Computed values

crystal & space group & system & theory & remark & electron affinity χ [eV] & measured \\
\hline
Sn2SSe3 & Pc & nanosheet, 1 layer & rev-vdW-DF2 & doubtful & 5.40 & - \\
orthorhombic perovskite sodium magnesium fluoride & - & (001) surface plane, 5.3 Å film & DFT (PBEsol) & - & 2.08 & - \\
InGaAsSb & R3m & (11-20) surface, 6.6 Å film & DFT (LDA) & - & 4.54 & - \\
Mg2Sn2As3 & R3m & (11-20) surface, 8.1 Å film & DFT (PBEsol) & - & 4.06 & - \\
AgPS3 & C2/m & (010) surface plane, 13.5 Å film & LAK & - & 3.87 & - \\
rock-salt silver chloride & Fm-3m & (110) surface plane, 11.9 Å film & DFT (r2SCAN) & - & 4.41 & AgCl (Fm-3m): electron affinity = 3 eV \\
cubic diamond (carbon) & - & (111) surface plane, 8.2 Å film, hydrogen-capped & r2SCAN+D4 & - & 0.50 & - \\
silver tetrachloroaluminate & C2/m & nanosheet, 4 layers & rev-vdW-DF2 & - & 3.81 & - \\